Calculated properties

| crystal | case | theory | shortest H-Ir distance [Å] | Bader charge of the H solute [e] | expansion normal to the boundary, relative to the clean one [Å] |
|---|---|---|---|---|---|
| H in fcc Ir (at the Σ3 (112)[11̄0] STGB) | interstitial dopant, areal concentration 5.52×10¹⁸ m⁻² | DFT-r2SCAN | 1.76 | -0.10 | 0.11 |